Calculated properties

Na₂SnMg₂Te₄ (C2/m); DFT (LDA) (remark: doubtful); harmonic mean of the directional hole effective masses 0.421 m₀
Ta₂TiW₃ (Cmmm); r2SCAN+D3(BJ)-ATM; cell volume per atom 16.4 Å3/atom
Cs₄TlICl₄ (I4/m); DFT-r2SCAN; effective mass of electrons 0.43 m₀
ZnNi₂Ga (Fm3̄m); MS2; density of states within about 0.2 eV of the Fermi energy 0.554 states/eV per atom; mean Fermi velocity ⟨vF⟩ 5.726 10⁵ m/s
Hf3NbC4 (Pmmm); r2SCAN-L; density of states within about 0.2 eV of the Fermi energy 0.217 states/eV per atom
Si2GeSn (P3m1), -2% biaxial strain in the (10-10) plane; DFT-HSE06; density of states within about 0.2 eV of the Fermi energy 0.049 states/eV per atom
Nb₂O₂IBr₃ (P1), under uniaxial strain of +1% in the [010] direction; DFT (LDA); calculated electronic band gap 0.69 eV
Sc₃Ru₂Tl (P4/mmm), cell parameters taken from Sc₃Ru₂Al; PBEsol+SOC; calculated electronic band gap 0.00 eV